1. V4Ru5Pd (P4/mmm): DFT (r2SCAN) average Bader volume per V atom 9.0 Å3, average Bader volume per Ru atom 16.9 Å3, average Bader volume per Pd atom 16.4 Å3
2. EuCo9Si2 (I41/amd): DFT (r2SCAN) average Bader volume per Eu atom 16.6 Å3, average Bader volume per Co atom 12.1 Å3, average Bader volume per Si atom 11.6 Å3
3. Cs6ZnFeO5 (Cm): r²SCAN+U+rVV10 average Bader volume per Cs atom 34.0 Å3, average Bader volume per Zn atom 15.5 Å3, average Bader volume per Fe atom 17.2 Å3, average Bader volume per O atom 17.8 Å3
4. Pd12Sn3Sb (P4/mmm): DFT (r2SCAN) average Bader volume per Pd atom 16.1 Å3, average Bader volume per Sn atom 15.6 Å3, average Bader volume per Sb atom 17.1 Å3
5. Ca6Ag2NS (P21/c): r²SCAN+rVV10 average Bader volume per Ca atom 16.1 Å3, average Bader volume per Ag atom 53.2 Å3, average Bader volume per N atom 21.3 Å3, average Bader volume per S atom 32.5 Å3
6. TaNb3Ru6 (P21/m): DFT (r2SCAN) average Bader volume per Ta atom 12.7 Å3, average Bader volume per Nb atom 12.9 Å3, average Bader volume per Ru atom 17.2 Å3
7. CaYAu3 (Cmcm): DFT (r2SCAN) average Bader volume per Ca atom 14.0 Å3, average Bader volume per Y atom 16.1 Å3, average Bader volume per Au atom 28.6 Å3
8. MgNiCu (Imma): DFT (r2SCAN) average Bader volume per Mg atom 5.9 Å3, average Bader volume per Ni atom 17.7 Å3, average Bader volume per Cu atom 16.6 Å3
9. SrNi3Cu9 (C2/m): DFT (r2SCAN) average Bader volume per Sr atom 16.1 Å3, average Bader volume per Ni atom 12.5 Å3, average Bader volume per Cu atom 12.9 Å3
10. Sc2Ni2Be (C2/c): DFT (r2SCAN) average Bader volume per Sc atom 11.5 Å3, average Bader volume per Ni atom 21.9 Å3, average Bader volume per Be atom 6.3 Å3
11. La6Ge3SeS2 (C2/m): r²SCAN+rVV10 average Bader volume per La atom 23.6 Å3, average Bader volume per Ge atom 35.9 Å3, average Bader volume per Se atom 33.8 Å3, average Bader volume per S atom 31.0 Å3
12. Sr2RuCu3Ge4 (P-4m2): DFT (r2SCAN) average Bader volume per Sr atom 17.7 Å3, average Bader volume per Ru atom 20.7 Å3, average Bader volume per Cu atom 15.8 Å3, average Bader volume per Ge atom 20.4 Å3
13. Mg6Sn2N (Fm-3m): DFT (r2SCAN) average Bader volume per Mg atom 7.5 Å3, average Bader volume per Sn atom 52.9 Å3, average Bader volume per N atom 20.7 Å3
14. Sc4GaTe (Pnma): DFT (r2SCAN) average Bader volume per Sc atom 14.9 Å3, average Bader volume per Ga atom 35.3 Å3, average Bader volume per Te atom 38.8 Å3
15. Sr3Pd2Al4 (C2/m): DFT (r2SCAN) average Bader volume per Sr atom 21.2 Å3, average Bader volume per Pd atom 37.2 Å3, average Bader volume per Al atom 23.0 Å3
16. alpha-AgVO3: DFT (r2SCAN) average Bader volume per Ag atom 18.4 Å3, average Bader volume per V atom 7.7 Å3, average Bader volume per O atom 15.3 Å3
17. Co2B2O5 (P-1): r²SCAN+U average Bader volume per Co atom 9.4 Å3, average Bader volume per B atom 1.5 Å3, average Bader volume per O atom 13.2 Å3
18. YNi5Zn7 (Imm2): DFT (r2SCAN) average Bader volume per Y atom 14.5 Å3, average Bader volume per Ni atom 13.1 Å3, average Bader volume per Zn atom 13.5 Å3
19. C6I2F4 (P21/c): r²SCAN+rVV10 average Bader volume per C atom 9.0 Å3, average Bader volume per I atom 41.7 Å3, average Bader volume per F atom 15.1 Å3
20. KNa4BiO5 (C2/m): DFT (r2SCAN) average Bader volume per K atom 21.6 Å3, average Bader volume per Na atom 9.0 Å3, average Bader volume per Bi atom 13.5 Å3, average Bader volume per O atom 18.7 Å3
21. Tl3UNp2S6 (C2/m): r²SCAN+rVV10 average Bader volume per Tl atom 30.3 Å3, average Bader volume per U atom 21.2 Å3, average Bader volume per Np atom 21.1 Å3, average Bader volume per S atom 28.4 Å3
22. Y6Si2Te3S (C2/m): r²SCAN+rVV10 average Bader volume per Y atom 16.4 Å3, average Bader volume per Si atom 34.6 Å3, average Bader volume per Te atom 39.7 Å3, average Bader volume per S atom 29.6 Å3
23. Fr2RbBiCl6 (P21/c): r²SCAN+rVV10 average Bader volume per Fr atom 45.2 Å3, average Bader volume per Rb atom 27.0 Å3, average Bader volume per Bi atom 19.9 Å3, average Bader volume per Cl atom 37.0 Å3
24. Cs4OsO4 (I4/m): DFT (r2SCAN) average Bader volume per Cs atom 34.1 Å3, average Bader volume per Os atom 22.3 Å3, average Bader volume per O atom 15.9 Å3